{"formula": "non-crystalline InGaZnO₄", "case": "O vacancy (charge +1; the missing O was bonded to 1 In and 3 Zn; nearest metals Zn at 1.9 Å, Zn at 2.1 Å, In at 2.1 Å, Zn at 2.5 Å and Ga at 3.3 Å)", "xc": "DFT-r2SCAN", "remark": "not checked against measurements; a learned potential made the glass; it may ionize in a larger cell; this form is never the stable one in HSE06", "overall ESR hyperfine broadening from In, Ga and H nuclei (standard deviation σ) [mT]": 234.4, "residual In, Ga and H hyperfine-induced ESR width without the dominant nucleus (SD of the full spectrum about its centre) [mT]": 27.1, "spin delocalization (participation ratio, fraction of the ~170-atom cell)": 0.079}